Q: What does phonons at Γ and the response to a field (r2SCAN+rVV10) give for As4CdZn (space group P41) (temperature: 900, bands: hse06, carriers: holes, doping: 19)?
A: The εs (AMSET input) is 12.2 and the effective polar optical phonon energy ħω_po is 20 meV.

Q: What does phonons at Γ and the response to a field (r2SCAN+rVV10) give for chalcopyrite As2BeSn (space group I-42d) (temperature: 600, bands: hse06, carriers: electrons, doping: 19)?
A: The εs (AMSET input) is 13.2 and the effective polar optical phonon energy ħω_po is 28 meV.

Q: What does phonons at Γ and the response to a field (r2SCAN) give for thallium indium disulfide (space group R-3m) (temperature: 600, bands: hse06, carriers: electrons, doping: 19)?
A: The εs (AMSET input) is 40.3 and the effective polar optical phonon energy ħω_po is 25 meV.

Task: estimate the phonons at Γ and the response to a field (r2SCAN) result for BiRhTe (space group P213) (temperature: 600, bands: hse06, carriers: electrons, doping: 19).
Answer: εs (AMSET input) 41.4 and effective polar optical phonon energy ħω_po 20 meV

Q: What does phonons at Γ and the response to a field (r2SCAN+rVV10) give for W5MoTe12 (space group P-62m) (temperature: 900, bands: hse06, carriers: electrons, doping: 19)?
A: The εs (AMSET input) is 15.4 and the effective polar optical phonon energy ħω_po is 28 meV.

Task: estimate the phonons at Γ and the response to a field (r2SCAN+rVV10) result for β-indium monoselenide (space group P63/mmc).
Answer: εs (AMSET input) 9.5 and effective polar optical phonon energy ħω_po 26 meV

Task: estimate the phonons at Γ and the response to a field (r2SCAN+rVV10) result for Ge5SSeTe3 (space group R3m) (temperature: 300, bands: hse06, carriers: electrons, doping: 19).
Answer: εs (AMSET input) 98.9 and effective polar optical phonon energy ħω_po 21 meV

Q: What does phonons at Γ and the response to a field (r2SCAN+rVV10) give for pyrite-type CdSe2?
A: The εs (AMSET input) is 15.5 and the effective polar optical phonon energy ħω_po is 18 meV.

Q: What does phonons at Γ and the response to a field (r2SCAN) give for α-mercury sulfide (space group P3121) (temperature: 600, bands: hse06, carriers: electrons, doping: 19)?
A: The εs (AMSET input) is 13.3 and the effective polar optical phonon energy ħω_po is 18 meV.

Q: What does phonons at Γ and the response to a field (r2SCAN+rVV10) give for AuSbTe (space group C2/c) (temperature: 600, bands: hse06, carriers: holes, doping: 19)?
A: The εs (AMSET input) is 41.6 and the effective polar optical phonon energy ħω_po is 13 meV.

Q: What does phonons at Γ and the response to a field (r2SCAN+U) give for CuOTl (space group I4/m)?
A: The εs (AMSET input) is 11.5 and the effective polar optical phonon energy ħω_po is 20 meV.

Q: What does phonons at Γ and the response to a field (r2SCAN+rVV10) give for Au3P6Sn5 (space group I-43m) (temperature: 600, bands: hse06, carriers: holes, doping: 19)?
A: The εs (AMSET input) is 26.6 and the effective polar optical phonon energy ħω_po is 11 meV.

Q: What does phonons at Γ and the response to a field (r2SCAN+rVV10) give for La3Au3Sb4 (space group I-43d) (temperature: 600, bands: hse06, carriers: holes, doping: 19)?
A: The εs (AMSET input) is 27.9 and the effective polar optical phonon energy ħω_po is 14 meV.

Q: What does phonons at Γ and the response to a field (r2SCAN+rVV10) give for KAg3Sn4Ge3Si3As12 (space group R3) (temperature: 300, bands: hse06, carriers: holes, doping: 19)?
A: The εs (AMSET input) is 17.9 and the effective polar optical phonon energy ħω_po is 12 meV.

Task: estimate the phonons at Γ and the response to a field (r2SCAN+rVV10) result for chalcopyrite silver indium telluride (temperature: 600, bands: hse06, carriers: electrons, doping: 19).
Answer: εs (AMSET input) 12.1 and effective polar optical phonon energy ħω_po 20 meV

Q: What does phonons at Γ and the response to a field (r2SCAN) give for BaLi3Mg2Sb4Y (space group P3m1) (temperature: 600, bands: hse06, carriers: electrons, doping: 19)?
A: The εs (AMSET input) is 19.4 and the effective polar optical phonon energy ħω_po is 22 meV.

Q: What does phonons at Γ and the response to a field (r2SCAN+rVV10) give for Cs2KSb (space group P63/mmc) (temperature: 600, bands: hse06, carriers: holes, doping: 19)?
A: The εs (AMSET input) is 9.9 and the effective polar optical phonon energy ħω_po is 12 meV.

Task: estimate the phonons at Γ and the response to a field (r2SCAN+rVV10) result for AgAsCuP3 (space group P21/c).
Answer: εs (AMSET input) 16.5 and effective polar optical phonon energy ħω_po 10 meV

Q: What does phonons at Γ and the response to a field (r2SCAN+rVV10) give for CdZnSb2 (space group P212121) (temperature: 300, bands: hse06, carriers: electrons, doping: 19)?
A: The εs (AMSET input) is 29.4 and the effective polar optical phonon energy ħω_po is 12 meV.

Task: estimate the phonons at Γ and the response to a field (r2SCAN) result for CuP3Sr (space group P212121) (temperature: 600, bands: hse06, carriers: holes, doping: 19).
Answer: εs (AMSET input) 17.4 and effective polar optical phonon energy ħω_po 19 meV

Task: estimate the phonons at Γ and the response to a field (r2SCAN) result for AsSb9SiZn11 (space group P1) (temperature: 600, bands: hse06, carriers: holes, doping: 19).
Answer: εs (AMSET input) 32.5 and effective polar optical phonon energy ħω_po 14 meV

Q: What does phonons at Γ and the response to a field (r2SCAN) give for CaAl2Si2-type As2BaMg2 (space group P-3m1) (temperature: 300, bands: hse06, carriers: holes, doping: 19)?
A: The εs (AMSET input) is 14.4 and the effective polar optical phonon energy ħω_po is 25 meV.

Q: What does phonons at Γ and the response to a field (r2SCAN) give for AuInGeTe4 (space group I-4) (temperature: 900, bands: hse06, carriers: electrons, doping: 19)?
A: The εs (AMSET input) is 16.2 and the effective polar optical phonon energy ħω_po is 17 meV.

Q: What does phonons at Γ and the response to a field (r2SCAN+rVV10) give for magnesium polonide (space group F-43m)?
A: The εs (AMSET input) is 8.3 and the effective polar optical phonon energy ħω_po is 33 meV.

Task: estimate the phonons at Γ and the response to a field (r2SCAN+rVV10) result for BaBiTl (space group P3m1) (temperature: 300, bands: hse06, carriers: holes, doping: 19).
Answer: εs (AMSET input) 27.0 and effective polar optical phonon energy ħω_po 12 meV

Task: estimate the phonons at Γ and the response to a field (r2SCAN+rVV10) result for GeSnTe2 (space group R3m) (temperature: 300, bands: hse06, carriers: electrons, doping: 19).
Answer: εs (AMSET input) 157.7 and effective polar optical phonon energy ħω_po 17 meV

Q: What does phonons at Γ and the response to a field (r2SCAN+rVV10) give for BaGeHgSe4 (space group Ama2)?
A: The εs (AMSET input) is 12.8 and the effective polar optical phonon energy ħω_po is 12 meV.

Task: estimate the phonons at Γ and the response to a field (r2SCAN) result for CdCu2GeS2Se2 (space group C2).
Answer: εs (AMSET input) 12.5 and effective polar optical phonon energy ħω_po 25 meV

Task: estimate the phonons at Γ and the response to a field (r2SCAN) result for InKSiTe4 (space group I222) (temperature: 900, bands: hse06, carriers: electrons, doping: 19).
Answer: εs (AMSET input) 8.7 and effective polar optical phonon energy ħω_po 16 meV

Task: estimate the phonons at Γ and the response to a field (r2SCAN) result for Ag2GeSe4Zn (space group I-4) (temperature: 600, bands: hse06, carriers: electrons, doping: 19).
Answer: εs (AMSET input) 11.2 and effective polar optical phonon energy ħω_po 21 meV

Task: estimate the phonons at Γ and the response to a field (r2SCAN+rVV10) result for pyrite-type CdS2 (space group Pa-3) (temperature: 900, bands: hse06, carriers: electrons, doping: 19).
Answer: εs (AMSET input) 12.6 and effective polar optical phonon energy ħω_po 25 meV

Task: estimate the phonons at Γ and the response to a field (r2SCAN+rVV10) result for GePtTe (space group P213) (temperature: 300, bands: hse06, carriers: holes, doping: 19).
Answer: εs (AMSET input) 32.0 and effective polar optical phonon energy ħω_po 24 meV